Simulation summary

* BaCd2PtSi (space group I4mm): PET-OMAD-S (machine-learned potential) lowest zone-center optical phonon frequency (negative if imaginary) 76.33 cm-1
* Mg2La3In (space group P4/mmm): PBEsol lowest zone-center optical phonon frequency (negative if imaginary) 53.43 cm-1, phonon-limited basal-plane resistivity at room temperature 98.40 μΩ-cm, phonon-limited resistivity along the c axis at room temperature 88.57 μΩ-cm, total EPC strength λ 0.840, electronic mean free path at room temperature 2.060 nm